Crystal  System  Theory  Remark  Result
buckled-dimer Si0.5Ge0.5(100)p(2×2) surface without adsorbates  surface Si atom (bonded to 3 Ge, and to O of the adsorbate; 0.5 Å below the adsorbate-free surface's top heavy atom) beside intact adsorbed MoO2Cl2, adsorption density 0.82 nm⁻²  r2SCAN ΔSCF on r2SCAN+rVV10 geometries  its lab check passed, but had no case like this; one random arrangement of the alloy; at best metastable, as a reacted form is lower  BE(Si 2p3/2) relative to E_vac of the surface prior to adsorption (single-line experimental calibration) 104.95 eV; Si 2p3/2 chemical shift referenced to the substrate's own Si 2p3/2 line 0.74 eV; ΔBE_initial(Si 2p3/2) vs. substrate peak 0.66 eV; ΔBE_final(Si 2p3/2) vs. substrate peak 0.08 eV
bare (0001)-oriented β-Si3N4 surface  surface Si atom (bonded to 3 N and H; 0.4 Å below the adsorbate-free surface's top heavy atom; one of 3 alike) beside intact adsorbed trisilylamine, adsorption density 0.67 nm⁻²  PBEsol ΔSCF on r2SCAN+rVV10 geometries  its lab check passed, but had no case like this; the surface is metastable, as it has a lower form; at best metastable, as a reacted form is lower  BE(Si 2p3/2) relative to E_vac of the surface prior to adsorption (single-line experimental calibration) 106.86 eV; Si 2p3/2 chemical shift referenced to the substrate's own Si 2p3/2 line 0.13 eV